DFT results

| Formula | Space group | Case | Theory | Remark | Result |
|---|---|---|---|---|---|
| CH3CH2O(a) → CH3CHO(a) + H(a) on the Ir(111) facet | - | - | rev-vdW-DF2 | - | r(C···H) of the scissile bond in the transition structure 1.52 Å; transition-state imaginary-mode wavenumber with immobile slab atoms, sign dropped 547 cm-1; net Bader charge of the adsorbate at the transition state -0.19 e; zero-point energy contribution to the forward activation barrier -0.17 eV |
| Hf0.5Zr0.5O2 in the tetragonal P42/nmc phase with 12.5% gallium and 12.5% niobium substitution on the cation sublattice | - | zero pressure, one Hf12Zr12Ga4Nb4O64 SQS | r2SCAN | not checked against measurements; the tetragonal cell is distorted, and is tetragonal only on average | computed energy gap (counting any defect levels) 3.61 eV |
| wurtzite AlN | P63mc | Si on Al's site next to a vacancy of Al, charge -1, C1 symmetry | HSE06 at r²SCAN's lattice | - | smallest bond length r(Si–N) at the defect centre 1.683 Å |
| two-atom system of uncharged P and Hg in free space | - | pair energy minus the sum of the isolated-atom energies, lowest state found | scalar-relativistic CCSD(T) | not checked against measurements | interatomic potential at 1.1 Å 88.14 eV; interatomic potential at 1.2 Å 57.01 eV; interatomic potential at 1.3 Å 37.29 eV; interatomic potential at 1.4 Å 24.49 eV; interatomic potential at 1.5 Å 16.05 eV; interatomic potential at 1.6 Å 10.45 eV |